{"formula": "rearranged form of bare monoclinic HfO2(001), then modified (added HCl: 5.7 per nm²)", "case": "recoil ejection of HfCl2 from the surface, kick along the outward normal to the group HfCl2 as a whole with ligands that it shared with its neighbours, which has 5 Hf-O and 1 Cl-Hf bonds to the surface and whose Hf lies 2.20 Å below the highest atom, 1.06 nm² cell at 0 K", "xc": "r2SCAN molecular dynamics", "remark": "not checked against measurements", "estimated kinetic energy of outward center-of-mass motion of escaped HfCl₂(OH)₂ for a recoil of 14.71 eV [eV]": 4.48, "estimated kinetic energy of outward center-of-mass motion of escaped HfCl₂(OH)₂ for a recoil of 24.52 eV [eV]": 13.64}